Computed values

Bi2 S2 Se1 in Pnma by the study of doping limits (r2SCAN+rVV10, against HSE06's band edges) → p-type doping limit above the VBM 0.34 eV, n-type doping limit below the conduction band minimum -0.04 eV, max(n-type doping limit below CBM, p-type doping limit above VBM) 0.34 eV
Ca1 La1 Mg1 O6 W1 in Pc by r2SCAN+U → formation energy per atom -3.09 eV per atom
Mg1 O1 (100) surface by r2SCAN meta-GGA → VBM depth below vacuum 5.44 eV [experiment: ionisation energy 6.7 eV (rock-salt, (100) face)]
CoMnSb2O6 in C2/c by r2SCAN+U → density ρ 6.24 g/cc, formation energy with respect to competing phases 180 meV/atom